antipolar orthorhombic (Pbca) HfO2 with Ga on 12.5% of the cation sites and Nb on 12.5% of the cation sites (stress-free, one quasi-random Hf24Ga4Nb4O64 cell) was studied in DFT (LDA) (remark: not checked against measurements), where its energy relative to the polar o-phase (Pca2_1) equals 4.3 meV per formula unit. antipolar orthorhombic (Pbca) HfO2 with La on 6.25% of the cation sites and Nb on 6.25% of the cation sites (stress-free, one quasi-random Hf28La2Nb2O64 cell) was studied in r2SCAN+rVV10 (remark: not checked against measurements), where its energy relative to the polar o-phase (Pca2_1) equals -17.4 meV per formula unit. Within DFT (PBEsol), In-Nb co-doped m-HfO2 (P21/c), 6.25 cat% In and 6.25 cat% Nb (stress-free, one quasi-random Hf28In2Nb2O64 cell) (remark: not checked against measurements) is found to have an energy relative to the polar o-phase (Pca2_1) of -52.3 meV per formula unit. Within HSE06 on r2SCAN+rVV10 geometries, t-phase (P42/nmc) Hf0.5Zr0.5O2 with Y and Gd dopants on 3.12% and 3.12% of the cation sites and compensating vacancies on 1.56% of the O sublattice (stress-free, one quasi-random Hf15Zr15YGdO63 cell) (remark: the same calculation in r2SCAN+rVV10 missed its lab check) is found to have an energy relative to the polar o-phase (Pca2_1) of 23.0 meV per formula unit. HfO2:Co (3.12 cat%) in the monoclinic P21/c phase with compensating V_O on 1.56% of sites (stress-free, one quasi-random Hf31CoO63 cell) was studied in HSE06 on r2SCAN+rVV10 geometries (remark: not checked against measurements), where its energy relative to the polar o-phase (Pca2_1) equals -71.2 meV per formula unit. Within HSE06 on r2SCAN+rVV10 geometries, undoped tetragonal Hf0.25Zr0.75O2 (P42/nmc) with charge-uncompensated vacancies on 1.56% of O sites (stress-free, one quasi-random Zr24Hf8O63 cell) (remark: the same calculation in r2SCAN+rVV10 missed its lab check) is found to have an energy relative to the polar o-phase (Pca2_1) of 39.6 meV per formula unit. Ti-doped tetragonal ZrO2 (P42/nmc) with 3.12% of the cation sites substituted (stress-free, one quasi-random Zr31TiO64 cell) was studied in DFT (LDA) (remark: the same calculation in r2SCAN+rVV10 missed its lab check), where its energy relative to the polar o-phase (Pca2_1) equals 6.9 meV per formula unit. antipolar orthorhombic (Pbca) Hf0.5Zr0.5O2 with C on 3.12% of the cation sites (stress-free, one quasi-random Zr16Hf15CO64 cell) was studied in DFT (LDA) (remark: not checked against measurements), where its energy relative to the polar o-phase (Pca2_1) equals -12.4 meV per formula unit. Within DFT (PBEsol), Hf0.5Zr0.5O2:Cr (6.25 cat%) in the monoclinic P21/c phase with compensating V_O on 1.56% of sites (stress-free, one quasi-random Hf15Zr15Cr2O63 cell) (remark: not checked against measurements) is found to have an energy relative to the polar o-phase (Pca2_1) of -52.3 meV per formula unit. Within DFT (LDA), tetragonal (P42/nmc) Hf0.5Zr0.5O2 with La on 6.25% of the cation sites, Ge on 3.12% of the cation sites and compensating vacancies on 1.56% of the O sites (stress-free, one quasi-random Zr15Hf14La2GeO63 cell) (remark: the same calculation in r2SCAN+rVV10 missed its lab check) is found to have an energy relative to the polar o-phase (Pca2_1) of -30.1 meV per formula unit. Within DFT (LDA), t-phase (P42/nmc) Hf0.5Zr0.5O2 with La and Ce dopants on 12.5% and 6.25% of the cation sites and compensating vacancies on 3.12% of the O sublattice (stress-free, one quasi-random Hf13Zr13La4Ce2O62 cell) (remark: the same calculation in r2SCAN+rVV10 missed its lab check; the polar phase is strongly distorted; the tetragonal cell is distorted, and is tetragonal only on average) is found to have an energy relative to the polar o-phase (Pca2_1) of -24.0 meV per formula unit. Within DFT (PBEsol), lanthanum and tungsten co-doped o-HfO2 (Pbcn), dopant contents 6.25% La and 3.12% W of cation sites (stress-free, one quasi-random Hf29La2WO64 cell) (remark: not checked against measurements) is found to have an energy relative to the polar o-phase (Pca2_1) of 50.4 meV per formula unit.